Calculated properties

We ran r2SCAN+rVV10 on OsBi₈Sb₃S₁₆Br₄ [C2/m] and found that its formation energy is -0.44 eV/atom.
When Ti₇GeO₁₆ [P1] is calculated with r2SCANh, the volume is 10.5 Å³/atom.
We ran r²SCAN on Rh₄La₂SrGe₃ [P4̄m2] and found that its magnetic moment is 0.00 μB/atom.
We ran r²SCAN on the (101̄3) GaZnDy surface [P6₃/mmc] and found that its surface energy is 1.31 J/m2.
When ZnNi₂Gd₂ [P4/mbm] is calculated with r²SCAN, the magnetic moment is 0.00 μB/atom.
When Co₂LaGe₂ [I4/mmm] is calculated with r²SCAN, the largest atomic moment is 1.16 μB, the magnetisation is 0.00 T, the size of the spin polarisation at Fermi level is 0.00 % and the lead of parallel spins over the best other order is -26 meV per magnetic atom.
When TiPbO₃ [Amm2] is calculated with r²SCAN, the density is 7.98 g/cm³, the energy above competing phases is 10 meV/atom and the cohesive energy is 5.74 eV/atom. Experimentally, TiPbO3 (P4mm) has a density of 7.9 g/cm³ (single crystal).
When matsubaraite (Ti₅Sr₄Si₄O₂₂) [C2/m] is calculated with r²SCAN, the density is 4.11 g/cm³, the energy above competing phases is -8 meV/atom and the cohesive energy is 6.51 eV/atom.
When D019 Fe3Ga [P63/mmc] is calculated with PBEsol, the mean energy of a set of vacancies is 1.89 eV.
When Zn₄CaO₅ [Cmc2₁] is calculated with HSE06, the calculated band gap is 3.01 eV.
When TiSe₃ [P2₁/m] is calculated with r2SCAN+rVV10, the magnetic moment is 0.00 μB/atom.
We ran HSE06 on ST12 Ge and found that its calculated band gap is 0.94 eV.
When an interstitial fluorine atom in InHf₂N [P6₃/mmc] is calculated with r²SCAN, the binding energy of one added F atom is 2.34 eV, the volume that one added F atom takes up is 9.1 Å³ and the change of the cell's net moment with one F atom added is 0.00 μB.
We ran r²SCAN on MgPd2In3 [Fd-3m] and found that its formation energy is -0.45 eV/atom.
When ordered ZnSiSb₁.₅P₀.₅ [C2] is calculated with r²SCAN, the shear modulus is 39 GPa and the Young's modulus is 98 GPa.
We ran r²SCAN on Ni₁₂MnSb₃ [P4/mmm] and found that its elongation of the equilibrium shape is 1, its flatness of the equilibrium shape is 1.07, its mean surface energy of the equilibrium shape is 1.52 J/m² and its formation energy of a 5 nm particle is 0.036 eV per atom.
We ran r²SCAN on red ZnP₂ (remark: no self-trapped carrier was found) and found that its hole self-trapping energy is 0.00 eV.
When the (121) Rh₃CaSi₂ surface [Imma] is calculated with r²SCAN, the surface energy is 1.81 J/m2.
When hcp Os is calculated with r2SCAN+rVV10, the formation energy is 0.00 eV/atom.
When AlMn₄V₃ [Im3̄m] is calculated with r²SCAN, the volume is 13.5 Å³/atom.
We ran HSE06 on ZnHf6N3 [P21/m] and found that its calculated band gap is 0.00 eV.
When ZrTeSe [P2₁/m] is calculated with r2SCAN+rVV10, the shear modulus is 20 GPa and the Young's modulus is 48 GPa.
When RuBi₈Lu₇O₃₂ [P1] is calculated with B3LYP (remark: with spin-orbit coupling), the energy above competing phases is 101 meV/atom.
When AsS₂ [C2] is calculated with HSE06, the calculated least direct gap is 2.48 eV.